Simulation summary

[DFT (r2SCAN)] hexagonal BaPd3Ag2 [P6/mmm, hexagonal], (30-31) face: γ_surf = 1.09 J/m^2
[r2SCAN+U+rVV10] popovite (Cu5O2(AsO4)2): formation energy = -1.08 eV atom⁻¹